Crystal; Space group; System; Method; Remark; V defect site moment along the supercell's total magnetic moment [μ_B]
Ta; Im-3m; substitutional vanadium; DFT (PBEsol); it's magnetic in only some functionals; 0.00
CuAl2; I4/mcm; V on Al's site; RPBE; it's magnetic in only some functionals; 1.90
Al; Fm-3m; V on Al's site; RPBE; it's magnetic in only some functionals; 0.00